According to transition-state theory on r2SCAN+rVV10, the reaction O-H* + AlHMe2 → O-AlMe2* + H2 (AlHMe2 = hydridodimethylaluminium) at a full inhibitor layer of (dimethylamino)trimethylsilane (bound by SiMe3(NMe2) + H* → SiC3H9* + C2H7N; 0.7 per nm²) on methylated amorphous SiO2 as a model for SiOCH, with 2.8 Si–CH3 nm⁻² and 1.4 OH nm⁻² (at a gas pressure of 10 Pa, in a 1.45 nm² simulation cell) (remark: not checked against measurements; one patch of a glass that a learned potential made; the slab may have a lower form; with estimated vibrations) has a log₁₀ of the net reaction rate per surface site (s⁻¹) at 150 °C, side reactions ignored of -5.1, a log₁₀ of the net reaction rate per surface site (s⁻¹) at 250 °C, side reactions ignored of -4.4 and a log₁₀ of the net reaction rate per surface site (s⁻¹) at 350 °C, side reactions ignored of -3.9.
At the ωB97M-V//r2SCAN+rVV10 level, Mo(CO)6 adsorbed on chlorinated monoclinic HfO2(-111) slab with a terminal Cl density of 2.3 nm⁻² and a bridging Cl density of 6.9 nm⁻² (lateral cell area: 1.31 nm²) (remark: not checked against measurements; includes the strain of a crowded layer) shows an adsorption energy for molecular (undissociated) adsorption, negative if favorable of -0.54 eV.
According to rev-vdW-DF2//r2SCAN+rVV10, the reaction [C6H5N]H* + NiCp2 → [C6H5N]Ni(C5H5)* + CpH (NiCp2 = bis(cyclopentadienyl)nickel) at a full inhibitor layer of aniline (bound by aniline → C6H6N* + ½ H2; 4.5 per nm²), less one molecule per cell, on clean TiN(100) surface (lateral cell area: 1.78 nm²) (remark: not checked against measurements; a spectator ligand has slipped on or left its metal) has an apparent activation energy relative to the separated reactants of 2.43 eV, an activation barrier from the adsorbed state of 3.04 eV and a ΔE, separated reactants → adsorbed products of 1.94 eV.
According to HSE06-D3(BJ)//r2SCAN+rVV10, the reaction O-[C3H9Si]* + Ru(EtCp)2 → O-Ru(EtCp)* + [C3H9Si]EtCp (Ru(EtCp)2 = bis(ethylcyclopentadienyl)ruthenium) at a full inhibitor layer of (dimethylamino)trimethylsilane (bound by SiMe3(NMe2) + H* → SiC3H9* + C2H7N; 3.3 per nm²), less one molecule per cell, on OH/H-terminated Si0.5Ge0.5(100) (Si-OH and Ge-H on every dimer, alternating from side to side along the row) (lateral cell area: 1.22 nm²) (remark: not checked against measurements; from a constrained structure, not a true saddle; one random arrangement of the alloy) has an apparent activation energy relative to the separated reactants of 4.57 eV and an activation barrier from the adsorbed state of 5.56 eV.
According to r2SCAN+rVV10, the reaction [C2H5O]* + MoF6 → F* + [C2H5O]MoF5* at a full inhibitor layer of ethanol (bound by EtOH → C2H5O* + ½ H2; 6.7 per nm²), less one molecule per cell, on bare W(110) surface (lateral cell area: 1.48 nm²) (remark: other bonds change too; the reference layer relaxed to a lower form) has a QTAIM charge of the reacting W atom at the transition state of 0.35 e, a QTAIM charge of the reacting O atom at the transition state of -1.14 e, a QTAIM charge of the reacting Mo atom at the transition state of 2.07 e and a QTAIM charge of the reacting F atom at the transition state of -0.71 e.
According to r2SCAN+rVV10, the reaction Hf(NMe2)4 → Hf(NMe2)3* + NMe2* (Hf(NMe2)4 = tetrakis(dimethylamido)hafnium) at a full inhibitor layer of butanal (bound by butanal → C4H7O* + ½ H2; 5.4 per nm²), less one molecule per cell, on bare Pt(111) surface (lateral cell area: 1.67 nm²) (remark: not checked against measurements; from a constrained structure, not a true saddle; the reference layer relaxed to a lower form) has an apparent activation energy relative to the separated reactants of 1.44 eV, an activation barrier from the adsorbed state of 2.23 eV and an increase in TS energy caused by the inhibitor, relative to the uninhibited surface, each at its best site of 4.82 eV.
According to optB88-vdW//r2SCAN+rVV10, the reaction O-H* + Ru(C6H6)(chd) → O-Ru(C6H6)(chd·H)* (Ru(C6H6)(chd) = (benzene)(1,3-cyclohexadiene)ruthenium) on β-Si3N4(0001) with mixed OH/NH termination (6.0 and 6.0 groups per nm², respectively) (lateral cell area: 1.50 nm²) (remark: not checked against measurements; the slab has a lower form) has a ΔE, separated reactants → adsorbed products of -0.35 eV.
According to r2SCAN+rVV10, MoCl5 adsorbed on a full inhibitor layer of bis(dimethylamino)dimethylsilane (bound by SiMe2(NMe2)2 + H* → SiC4H12N* + C2H7N; 2.0 per nm²) on amorphous MoO3 with 4.1 OH per nm² (a model of molybdenum's native oxide) (1.46 nm² cell) (remark: not checked against measurements; a structure isn't fully relaxed; one patch of a glass that a learned potential made) has an adsorption energy for molecular (undissociated) adsorption, negative if favorable of -0.86 eV.
According to HSE06-D3(BJ)//r2SCAN+rVV10, the reaction Ru(cymene)(chd·H)* + H2 → RuH(cymene)* + chd·H2 on amorphous TiO2 with 4.1 OH per nm², carrying the product of O-H* + Ru(cymene)(chd) → O-Ru(cymene)(chd·H)* (1.46 nm² cell) (remark: not checked against measurements; a lower path may exist; an approximate top, which may be no true saddle; one patch of a glass that a learned potential made) has an activation barrier from the adsorbed state of 0.98 eV and an apparent activation energy relative to the separated reactants of 0.87 eV.
At the r2SCAN+rVV10 level, tetrakis(dimethylamido)hafnium adsorbed on a full inhibitor layer of (dimethylamino)trimethylsilane (bound by SiMe3(NMe2) → SiC3H9* + C2H6N*; 1.1 per nm²), less one molecule per cell, on Ru(0001) with O adatoms occupying 25% of the hcp hollow sites in a (2×2) array (lateral cell area: 1.76 nm²) (remark: not checked against measurements) shows an adsorption energy for molecular (undissociated) adsorption, negative if favorable of -2.97 eV.
According to transition-state theory on ωB97M-V//r2SCAN+rVV10, the reaction O-H* + Ru(C6H6)(chd) → O-Ru(chd)(C6H6·H)* (Ru(C6H6)(chd) = (benzene)(1,3-cyclohexadiene)ruthenium) on hydroxylated (-111) surface of monoclinic ZrO2, with 4.5 bridging OH groups per nm² (at a gas pressure of 10 Pa, in a 1.33 nm² simulation cell) (remark: r2SCAN+rVV10 missed its lab check on sticking probabilities; a higher saddle may lie on the way; a lower path may exist; the product can fall back, so it assumes a further step that takes 1 s; with estimated vibrations) has a log₁₀ of the net reaction rate per surface site (s⁻¹) at 150 °C, side reactions ignored of -22.4, a log₁₀ of the net reaction rate per surface site (s⁻¹) at 250 °C, side reactions ignored of -20.0, a log₁₀ of the net reaction rate per surface site (s⁻¹) at 350 °C, side reactions ignored of -19.2 and a log₁₀ of the net reaction rate per surface site (s⁻¹) at 450 °C, side reactions ignored of -18.6.
At the rev-vdW-DF2//r2SCAN+rVV10 level, the reaction Ru(dmbd)(CO)3 → Ru(dmbd)(CO)2* + CO (Ru(dmbd)(CO)3 = tricarbonyl(2,3-dimethylbutadiene)ruthenium) on Al2O3 (amorphous, 7.2 surface F per nm²) (lateral cell area: 1.11 nm²) (remark: not checked against measurements; one patch of a glass that a learned potential made; the slab has a lower form) shows a ΔE, separated reactants → adsorbed products of 0.38 eV, a reaction energy from the separated reactants to the separated products of 0.54 eV and a desorption energy E_des of the gas-phase product of 0.16 eV.
According to rev-vdW-DF2//r2SCAN+rVV10, the reaction Ru(PhEt)(Et-chd) → Ru(Et-chd)* + PhEt* (Ru(PhEt)(Et-chd) = (1-ethyl-1,4-cyclohexadiene)(ethylbenzene)ruthenium) on bare Cu(111) surface (lateral cell area: 1.48 nm²) (remark: r2SCAN+rVV10 missed its lab check on barriers; the saddle may be that of another motion) has an activation barrier from the adsorbed state of 0.90 eV and an apparent activation energy relative to the separated reactants of -0.03 eV.
At the transition-state theory on rev-vdW-DF2//r2SCAN+rVV10 level, the reaction [C5H4N]* + MoF6 → F* + [C5H4N]MoF5* at a full inhibitor layer of pyridine (bound by pyridine → C5H4N* + ½ H2; 4.6 per nm²) on bare Mo(110) surface (at a gas pressure of 10 Pa, in a 1.54 nm² simulation cell) (remark: not checked against measurements; each molecule is taken to wait as the bound ion; from a constrained structure, not a true saddle; the adsorbed precursor is ionized, so this holds only at about one per cell; the product can fall back, so it assumes a further step that takes 1 s; with estimated vibrations) shows a log₁₀ of the net reaction rate per surface site (s⁻¹) at 250 °C, side reactions ignored of -9.7, a log₁₀ of the net reaction rate per surface site (s⁻¹) at 400 °C, side reactions ignored of -7.7 and a log₁₀ of the net reaction rate per surface site (s⁻¹) at 550 °C, side reactions ignored of -6.7.
At the transition-state theory on rev-vdW-DF2//r2SCAN+rVV10 level, the reaction Si-H* + Ru(dmpd)2 → Si-Ru(dmpd)* + Hdmpd (with further changes of bonds; Ru(dmpd)2 = bis(2,4-dimethylpentadienyl)ruthenium) on Si(100)-(2×1), with one H on each dimer atom (1.18 nm² cell, gas at 10 Pa) (remark: this method missed its lab check on sticking probabilities; a lower path may exist; crowded by its periodic images; other bonds change too; the saddle may be that of another motion) shows a log₁₀ of the net reaction rate per surface site (s⁻¹) at 150 °C, side reactions ignored of -8.6, a log₁₀ of the net reaction rate per surface site (s⁻¹) at 250 °C, side reactions ignored of -7.0, a log₁₀ of the net reaction rate per surface site (s⁻¹) at 350 °C, side reactions ignored of -6.0 and a log₁₀ of the net reaction rate per surface site (s⁻¹) at 450 °C, side reactions ignored of -5.1.
According to rev-vdW-DF2//r2SCAN+rVV10, (1-ethyl-1,4-cyclohexadiene)(ethylbenzene)ruthenium adsorbed on wurtzite CoO(0001) with 5.7 bridging OH per nm² (a model of cobalt's native oxide) (1.40 nm² cell) (remark: not checked against measurements; crowded by its periodic images; this method nearly closes the oxide's gap) has an adsorption energy for molecular (undissociated) adsorption, negative if favorable of -0.82 eV.